Simulation summary

migration of F along a Σ3 [1-10](111) symmetric tilt grain boundary in fcc-Al
functional: PBEsol
remark: the same calculation in r2SCAN missed its lab check
excess energy of F on a substitutional site over the most favorable F configuration there: 0.00 eV
relative energy of the substitutional F–vacancy pair on Al sites, referenced to the most stable F state there: 0.16 eV
ΔE(F_i) relative to the most stable F state there: 0.19 eV

F diffusion along the Σ17 (530)[001] symmetric tilt grain boundary in bcc Mo
functional: r2SCAN
remark: this method missed its lab check
excess energy of F on a substitutional site over the most favorable F configuration there: 0.03 eV
ΔE(F_i) relative to the most stable F state there: 0.00 eV